Relaxed structures from a DFT study of the gas-phase protolysis Co(CH2CHCH2)(CO)3 + (CH3)2NNH2 → Co(CH3N(CH3)NH)(CO)3 + CH3CHCH2

They can include metastable forms and fragments. Learned potentials proposed many of the starting structures.

A free molecule (5 C, 1 Co, 7 H, 2 N and 3 O atoms, singlet), relaxed in ωB97X-D3(BJ):
18
pbc="F F F"
Co -0.569 0.951 -0.468
C 1.757 -0.819 -0.114
H 2.368 -1.288 0.677
H 1.629 -1.522 -0.95
H 2.255 0.089 -0.468
N 0.44 -0.45 0.415
C -0.269 -1.584 1.014
H -0.427 -2.358 0.25
H -1.247 -1.245 1.378
H 0.319 -2.009 1.846
N 0.465 0.743 1.134
H -0.165 0.623 1.925
C -2.145 1.432 0.254
O -3.134 1.785 0.711
C -1.179 0.283 -2.005
O -1.552 -0.186 -2.978
C 0.427 2.329 -1.125
O 1.027 3.226 -1.498
